Calculated properties

Y2SnTe4 in C2/m, monoclinic / r²SCAN+rVV10 / shear modulus: 18.3 GPa / Young's modulus: 46.9 GPa / Poisson ratio: 0.28 / density: 5.46 g/cm³ / hydrostatic bulk modulus: 35.2 GPa / universal anisotropy index: 0.15
Y6SbAs2Se3 in C2/m / r²SCAN+rVV10 / shear modulus: 50.4 GPa / Young's modulus: 125 GPa / Poisson ratio: 0.24 / density: 5.78 g/cm³ / hydrostatic bulk modulus: 79.3 GPa / universal anisotropy index: 0.97
LaOsGe3 in I4mm, tetragonal / DFT (r2SCAN) / shear modulus: 55.2 GPa / Young's modulus: 142 GPa / Poisson ratio: 0.28 / density: 9.01 g/cm³ / hydrostatic bulk modulus: 108 GPa / universal anisotropy index: 0.13
Sr2Ir2Si in C2/c / DFT (r2SCAN) / shear modulus: 35.4 GPa / Young's modulus: 94.2 GPa / Poisson ratio: 0.33 / density: 8.76 g/cm³ / hydrostatic bulk modulus: 89.9 GPa / universal anisotropy index: 0.40
AgTiMoO6 in P1, triclinic / DFT (r2SCAN) / shear modulus: 45.5 GPa / Young's modulus: 119 GPa / Poisson ratio: 0.31 / density: 5.32 g/cm³ / hydrostatic bulk modulus: 81.9 GPa / universal anisotropy index: 1.8
TiIr4Zn3 in I4/mmm, tetragonal / DFT (r2SCAN) / shear modulus: 107 GPa / Young's modulus: 279 GPa / Poisson ratio: 0.31 / density: 15.3 g/cm³ / hydrostatic bulk modulus: 241 GPa / universal anisotropy index: 0.38
W3MoTe4Se4 in P-6m2 / r²SCAN+rVV10 / shear modulus: 35.0 GPa / Young's modulus: 83.7 GPa / Poisson ratio: 0.20 / density: 8.86 g/cm³ / hydrostatic bulk modulus: 37.0 GPa / universal anisotropy index: 3.1
Sc2MgZn5 in Amm2, orthorhombic / DFT (r2SCAN) / shear modulus: 40.2 GPa / Young's modulus: 103 GPa / Poisson ratio: 0.28 / density: 5.40 g/cm³ / hydrostatic bulk modulus: 78.3 GPa / universal anisotropy index: 0.72
LaNiF5 in C2/c, monoclinic / r²SCAN+U / shear modulus: 26.3 GPa / Young's modulus: 71.5 GPa / Poisson ratio: 0.36 / density: 4.35 g/cm³ / hydrostatic bulk modulus: 82.0 GPa / universal anisotropy index: 6.6
Ti3Nb3Sb2 in Pmm2, orthorhombic / DFT (r2SCAN) / shear modulus: 41.3 GPa / Young's modulus: 113 GPa / Poisson ratio: 0.37 / density: 7.66 g/cm³ / hydrostatic bulk modulus: 147 GPa / universal anisotropy index: 1.3
Sb2Se in P-3m1, trigonal / r²SCAN+rVV10 / shear modulus: 22.4 GPa / Young's modulus: 55.8 GPa / Poisson ratio: 0.25 / density: 6.15 g/cm³ / hydrostatic bulk modulus: 31.1 GPa / universal anisotropy index: 2.8
ZrPt6Sn in P4/mmm, tetragonal / DFT (r2SCAN) / shear modulus: 79.8 GPa / Young's modulus: 214 GPa / Poisson ratio: 0.34 / density: 17.6 g/cm³ / hydrostatic bulk modulus: 226 GPa / universal anisotropy index: 0.24